Within r²SCAN+rVV10, NF$_{3}$ on pristine TiN(111) with an outermost Ti layer (coverage 1.08 per nm², reacted: split into N (on Ti) and 3 × F (on Ti), 3 F-N bonds opened) (remark: this method missed its lab check; the slab's magnetism is unchecked; the slab's magnetism is probably much exaggerated; other products may be lower) is found to have an E$_{ads}$ for reactive adsorption from the gas phase (negative if exothermic) of -17.80 eV.